Computed values

[hybrid DFT (HSE06)] HfW₂O₈ (hafnium tungstate) (space group #15): formation energy per atom = -2.52 eV/atom
[r²SCAN+rVV10 with independent particles and HSE06's gap, at long wavelengths] Ba5Sn6O15 (space group P-3m1): IPA birefringence Δn(0) in the static limit = 0.008, static refractive index in the independent-particle approximation = 2.06
[DFT (r2SCAN)] Cu2MgSnS4 (space group I-42m): lattice thermal conductivity along the a axis at room temperature from the Boltzmann transport equation with r2SCAN = 6.01 W/m·K, b-axis κl at room temperature obtained by solving the BTE with the r²SCAN functional = 6.01 W/m·K, c-axis phonon thermal conductivity κph at room temperature (Boltzmann transport equation, r²SCAN meta-GGA) = 5.37 W/m·K, Λ50 at room temperature (phonon BTE, r2SCAN) = 126.6 nm, r2SCAN-BTE orientationally averaged lattice thermal conductivity at room temperature in the isotopically pure limit = 5.84 W/m·K, 4-phonon to total scattering rate ratio for heat-carrying modes (phonon BTE, r2SCAN, 300 K) = 17.4 %
[r²SCAN with independent particles and HSE06's gap, at 589 nm] ordered AgTa₀.₅Nb₀.₅O₃ (space group #146): double refraction at 589 nm (if that is longer than the direct-gap wavelength) = 0.066, refractive index n at 589 nm (below the direct band gap) = 2.39
[DFT (r2SCAN)] antiperovskite ZnNi₃N: principal plasma energy ratio ħω_p,mid/ħω_p,max = 1, solar absorptance of a flat surface = 52 %, visible light transmittance of a film 10 nm thick = 43 %, localized surface plasmon resonance quality factor −ε1/ε2 at 633 nm = 0.00, optical reflectance for 633 nm light = 45 %, polarization contrast in reflectance at 633 nm = 0 points
[DFT (r2SCAN)] AlGe₂Si₂As (space group #44): shear modulus G = 56 GPa, elastic modulus = 136 GPa
[the Bethe-Salpeter equation (on r²SCAN's bands)] K2Au3S2I (space group R-3m): BSE-calculated electron–hole binding energy of the lowest-lying spin-singlet exciton = 0.196 eV, splitting between the lowest singlet and the lowest bright exciton = 0.000 meV, offset above S1 of the lowest singlet exciton that is not optically dark = 0.000 meV, first bright exciton's total oscillator strength = 1.23 per nm³, polarization-maximized oscillator strength of the lowest bright excitonic transition = 1.9 per nm³
[Boltzmann equation in PET-MAD, on a structure that the potential relaxed and DFT didn't] ordered MgSe₀.₅S₀.₅ (space group #115), temperature: 300: relative coherence contribution to the lattice thermal conductivity at room temperature (BTE, machine-learned potential) = 0.45 %, proportion of heat-carrying phonon scattering due to 4-phonon interactions at room temperature (Peierls-Boltzmann equation, machine-learning force field) = 10.5 %, phonon MFP at 50% of cumulative κL at room temperature from the Boltzmann transport equation with an MLIP = 99.6 nm, lattice contribution to the a-axis thermal conductivity at room temperature (MLFF + BTE) = 23.22 W/m·K, b-axis lattice thermal conductivity at room temperature (machine-learned interatomic potential, phonon BTE) = 23.22 W/m·K, κph ∥ c (300 K, BTE, ML potential) = 18.09 W/m·K
[r²SCAN+rVV10] YCa₂Sr₆O₉ (space group #164): K0 = 108 GPa
[hybrid DFT (HSE06)] Ta₂Zr₂Ca₃O₁₂ (space group #2): theoretical band gap = 4.77 eV
[r²SCAN, from the Fermi surface] Pd₂RbP₂ (space group #123): ⟨ħω_p⟩ = 3.94 eV
[r²SCAN+rVV10] Be2SiAs2Te (space group I-4m2): shear modulus G = 56 GPa, elastic modulus = 136 GPa